First-principles data

ordered Al0.5In1.5O3 (R3, no. 146); SevenNet-0+D3(BJ) (machine-learned potential); frequency of the lowest Γ-point optical mode (negative values denote imaginary frequencies) 126.1 cm-1
AgPd6AuSn4 (C2/m, no. 12); PET-OMAD-S (machine-learned potential); frequency of the lowest Γ-point optical mode (negative values denote imaginary frequencies) 29.42 cm-1
hexagonal-diamond germanium; DFT (LDA); frequency of the lowest Γ-point optical mode (negative values denote imaginary frequencies) 50.40 cm-1
anatase titanium dioxide (I41/amd, no. 141); DFT-PBEsol; frequency of the lowest Γ-point optical mode (negative values denote imaginary frequencies) 139.3 cm-1; one-third of the trace of the high-frequency dielectric tensor 6.716; directionally averaged long-wavelength refractive index 2.591; double refraction (ne − no) -0.113; vs experimental value: electronic permittivity 6.25 (anatase, single crystal, from square of refractive index), refractive index 2.55 (anatase, in air), size of the birefringence 0.07 (anatase, single crystal, at 589 nm)
InTaC2 (P63mc, no. 186); PET-OMat-S+D3(BJ) (machine-learned potential); frequency of the lowest Γ-point optical mode (negative values denote imaginary frequencies) 43.77 cm-1
TaSi4C5 (R3m); PET-MAD-S 1.6 (machine-learned potential); frequency of the lowest Γ-point optical mode (negative values denote imaginary frequencies) 96.63 cm-1
PbMgSeTe (R3m, no. 160), using the PbCdSeTe cell parameters; DFT (r2SCAN); frequency of the lowest Γ-point optical mode (negative values denote imaginary frequencies) 49.66 cm-1
Ga2Al5As5Sb2 (R3m); DFT-PBEsol; frequency of the lowest Γ-point optical mode (negative values denote imaginary frequencies) 32.39 cm-1
ordered Sn0.25Si0.75C (P-43m, no. 215); GFN1-xTB (tight binding); frequency of the lowest Γ-point optical mode (negative values denote imaginary frequencies) 189.0 cm-1
CaCdSSe (Pmm2, no. 25); PET-OMat-S (machine-learned potential); frequency of the lowest Γ-point optical mode (negative values denote imaginary frequencies) 50.72 cm-1
GaRu2Al (Fm-3m); DFT (r2SCAN); frequency of the lowest Γ-point optical mode (negative values denote imaginary frequencies) 177.9 cm-1
thallium bismuth sulfide (TlBiS2) (R-3m, no. 166); PET-OMat-S (machine-learned potential); frequency of the lowest Γ-point optical mode (negative values denote imaginary frequencies) 37.33 cm-1
CoTiCu2 (Pmmm, no. 47); MACE-MPA-0 (machine-learned potential); frequency of the lowest Γ-point optical mode (negative values denote imaginary frequencies) 87.20 cm-1
Al3PAsSb (P3m1, no. 156), -1% [11-20] uniaxial strain; PET-OMAD-S+D3(BJ) (machine-learned potential); frequency of the lowest Γ-point optical mode (negative values denote imaginary frequencies) 48.87 cm-1
Zr3Si3N8 (P-6, no. 174); DFT-PBE; frequency of the lowest Γ-point optical mode (negative values denote imaginary frequencies) -100.7 cm-1
InGa3TeSe3 (P3m1), at 1.5 GPa; PBE+D3(BJ); frequency of the lowest Γ-point optical mode (negative values denote imaginary frequencies) 22.97 cm-1
ordered W0.5Mo0.5Te2, two-dimensional crystal, ε_biax = +1% in plane; Stillinger-Weber (force field); frequency of the lowest Γ-point optical mode (negative values denote imaginary frequencies) 87.60 cm-1
wurtzite GaN (P63mc), +1.5% biaxial strain in the (0001) plane; r2SCAN+D3(BJ)-ATM; frequency of the lowest Γ-point optical mode (negative values denote imaginary frequencies) 144.0 cm-1; one-third of the trace of the high-frequency dielectric tensor 5.492; directionally averaged long-wavelength refractive index 2.344; vs experimental value: unstrained GaN (P63mc): electronic permittivity 5.3, refractive index 2.6 (near the band-gap wavelength)
stannite Cu2HgSiTe4 (I-42m), -1.2% biaxial strain in the (001) plane; DFT-PBEsol; frequency of the lowest Γ-point optical mode (negative values denote imaginary frequencies) 34.13 cm-1
zirconium oxysulfide (ZrOS) (I-4m2, no. 119); DFT-PBEsol; frequency of the lowest Γ-point optical mode (negative values denote imaginary frequencies) -347.2 cm-1
In2BPAs2 (I-4m2, no. 119); PET-OMat-S+D3(BJ) (machine-learned potential); frequency of the lowest Γ-point optical mode (negative values denote imaginary frequencies) 47.71 cm-1
Ca2TiRuO6 (I4/m, no. 87); SevenNet-0 (machine-learned potential); frequency of the lowest Γ-point optical mode (negative values denote imaginary frequencies) -125.7 cm-1
GaAl2Sb3 (P3m1); DFT-PBE; frequency of the lowest Γ-point optical mode (negative values denote imaginary frequencies) 47.93 cm-1
defect chalcopyrite mercury indium selenide, ε_biax = +1.5% in the (001) plane; DFT (r2SCAN); frequency of the lowest Γ-point optical mode (negative values denote imaginary frequencies) 42.70 cm-1